Computed values

According to HSEsol, the (10-10) surface of Rb2NaAs in P63/mmc (9.3 Å film) has an electron affinity of 2.10 eV.
At the DFT-PBEsol level, the (110) surface of FeZn2 in I4/mmm (3.6 Å film) shows a surface energy of 1.53 J/m².
At the revPBE0 level, a Cs_K center in KNaRu₂O₆ in C2/c (on 1 of 4 sublattice sites) (remark: not the ground state) shows a calculated widest gap near the Fermi level of 3.158 eV, a calculated gap between filled and empty levels of 3.158 eV, a net spin moment of the cell of 8 μB and a largest spin moment on one atom of 0.490 μB.
At the BLYP level, a neutral V_O center (next to 2 Mn and 2 Ni) in nickel manganite (NiMn₂O₄) in Imma (28 atoms per supercell, pure elements as reference) (remark: doubtful: it includes the strain energy of another functional's geometry) shows a formation energy of 3.22 eV.
According to vdW-DF-cx, Ru₃CoAl₄(100) surface in I4/mmm (4.2-Å-thick slab) has a work function of 4.57 eV.
At the r²SCAN+D3(BJ) level, a sheet of NbWS3Se in Pm (2 layers) shows a mean distance to the nearest neighbour of 2.436 Å, a height between the outermost atoms of 9.424 Å and a mean spacing of the layers of 6.168 Å.
According to AM05, InGa₄NAs₄ in R3m has a calculated gap between filled and empty levels of 0.000 eV.
According to DFT-r2SCAN, a Fe_Si center in ilmenite-type zinc metasilicate (on 1 of 8 sublattice sites) (remark: doubtful) has a net spin moment of the cell of 4 μB and a largest spin moment on one atom of 3.376 μB.
At the DFT-PBEsol level, RbGaSbH(11-20) surface in P3m1 (8.7-Å-thick slab) shows a surface energy of 0.41 J/m².
According to DFT-HSE06, a neutral V_F center in CrAlF₆ in P-31c (48-atom host supercell) (remark: doubtful) has a calculated widest gap near the Fermi level of 2.347 eV.
At the DFT-PBEsol level, RbKNaSb(110) surface in F-43m (14.4-Å-thick slab) shows an ionization potential of 2.24 eV.
At the HSEsol level, ZrIrIn₅ in P4/mmm shows a density of states within about 0.4 eV of the Fermi level of 0.350 states/eV per atom.
According to DFT (LDA), Ti₄MoIr₃ in I4/mmm (remark: doubtful: it includes the strain energy of another functional's geometry) has a formation energy of -0.82 eV per atom.
At the HSEsol+SOC level, ordered Ga₀.₅Al₀.₅Sb in Pmn2₁ shows a calculated band gap of 0.79 eV.
At the GW (G0W0 from r²SCAN) level, a Zn_Cd center (site 1 of 5) in Cd₅HgS₃Se₃ in Cm (on 1 of 15 sublattice sites) shows a calculated widest gap near the Fermi level of 1.226 eV and a calculated gap between filled and empty levels of 1.226 eV.
According to DFT-HSE06, a S_O center (site 3 of 3) in Cs₃ReO₅ in Cmcm (on 1 of 20 sublattice sites) has a lattice constant a of 9.887 Å, a lattice constant b of 8.968 Å, a lattice constant c of 9.333 Å and a change in volume per atom of 3.530 %.
According to DFT-PBEsol, CrNi₄(001) surface in I4/m (5.2-Å-thick slab) has a work function of 4.88 eV.
At the DFT-PBEsol level, a slab cut parallel to the (100) plane of BaCuGe₃ (thickness ≈ 9 Å, indices referred to the ordered cell) shows a lattice constant a of 4.522 Å, a lattice constant b of 10.11 Å, a mean distance to the nearest neighbour of 2.638 Å and a height between the outermost atoms of 6.854 Å.
According to LAK, Mn substituting for Ti in TiCr2 in Fd-3m (1 in 8) (remark: doubtful: it includes the strain energy of another functional's geometry) has a substitution energy of 1.15 eV.
At the HISS level, Ca₂Zn₃Ge(110) surface in Pmc2₁ (7.6-Å-thick slab) shows a density of states within about 0.2 eV of the Fermi level of 0.439 states/eV per atom.
At the PET-OMat-S+D3(BJ) (machine-learned potential) level, Hf₂ZrTiPt₄S₁₆ in C2/m shows a volume of 19.5 Å³ per atom.
According to LAK, aluminum monoxycarbide (Al₂CO) in I-42d (remark: doubtful: it includes the strain energy of another functional's geometry) has a formation energy of -1.42 eV per atom.
According to r²SCAN+rVV10, a Ni_Se center (site 2 of 3) in zirconium triselenide (ZrSe₃) in P2₁/m (on 1 of 24 sublattice sites) has a change in volume per atom of -0.528 %.
According to r²SCAN+rVV10, the (110) surface of Mg4Pd5Au in P4/mmm (9.1 Å film) has a work function of 4.26 eV.